formula, symmetry, case, theory, remark, result, experiment
Ge4 Si3 Sn1, "Cm, No. 8", "B on the Si site (B_Si) (site 1 of 3), 1 in 12", GGA-PBEsol, -, ΔE_sub 0.68 eV, -
Li8BC7, C2/m, far pair, GGA-PBE, -, total spin moment per cell 2 μ_B; maximum atom-resolved spin moment 0.597 μ_B, -
Co2 Fe1 Ni1, "P4/mmm, No. 123", "Au on the Ni site (Au_Ni), 25% Au", GGA-PBE, -, average DOS within approximately ±0.4 eV of the Fermi level 0.899 states/eV per atom; degree of spin polarisation around E_F -48.12 %; total spin moment per cell 25.04 μ_B; maximum atom-resolved spin moment 2.664 μ_B, -
TiSe2, -, sheet, GGA-PBE, -, cell length a 3.493 Å; mean NN distance 2.587 Å; vertical distance between the top and bottom atoms 3.241 Å; average nearest-neighbor distance around Se (CN = 3) 2.587 Å, -
titanium disilicide, "Immm, No. 71", "(010) face, 15.4 Å film", r²SCAN, -, vacuum work function 4.36 eV, TiSi2 (Fddd): work function 3.95 eV
aluminum chloride, "C2/m, No. 12", "isolated sheet, 3 layers", PBEsol+D3(BJ), -, ionization potential (IP) 7.78 eV, -
Al4 S2 Se1 Te1, -, isolated sheet, HSE06@PBE, -, computed widest DOS gap near the Fermi level E_F 2.235 eV; computed E_gap (HOMO-LUMO) 2.235 eV, -
Hf3 S1 Se5, "R3, No. 146", "isolated sheet, 1 layer", r2SCAN+D3(BJ), -, cleavage energy 0.33 J/m², -
Nb3Ag, P2/m, "neutral Ag-on-Nb antisite (site 1 of 2), 32-atom cell, Nb-rich", r²SCAN, -, ΔE_f 0.27 eV, -
beta-potassium bismuth sulfide, -, "(11-20) face, 10.2 Å film", GGA-PBEsol, -, EA 3.21 eV, -
NaBeAs, P63/mmc, "Cd substituting for Na, 12.5% Cd", GGA-PBEsol, -, cell length a 3.809 Å; cell parameter along the c axis 8.832 Å; mean distance between the dopant and its 12 nearest neighbours 3.096 Å; ΔV/V (per-atom volumes) -0.537 %, -
GeBi2Te4, R-3m, "sheet, 1 layer", DFT-LDA, -, ΔE_f -0.14 eV per atom, -
black arsenic, -, "isolated sheet, 5 layers", rev-vdW-DF2, -, average DOS within approximately ±0.2 eV of the Fermi level 0.057 states/eV per atom, -
Mo1 S2 Se2 Ta1, "P-6m2, No. 187", "As on the Se site (As_Se), 1 in 8", PBE+D3(BJ), -, cell length a 3.290 Å; cell parameter along the c axis 12.17 Å; mean distance between the dopant and its 3 nearest neighbours 2.540 Å; ΔV/V (per-atom volumes) -0.901 %, -
Nb1 S2 Se2 W1, "Pmm2, No. 25", -, DFT-LDA, doubtful, average DOS within approximately ±0.4 eV of the Fermi level 0.441 states/eV per atom, -
Mo2 S8 Ta1 Ti1, "Pmm2, No. 25", -, DFT-LDA, -, average DOS within approximately ±0.4 eV of the Fermi level 0.507 states/eV per atom, -